{"formula": "solid Al2(NEt2)2(tBu)Cl3", "case": "hypothetical molecular crystal, P21/c, primitive cell containing 4 f.u., structure prototype: the Ga analog", "xc": "rev-vdW-DF2", "closest intermolecular Al···C contact [Å]": 4.31}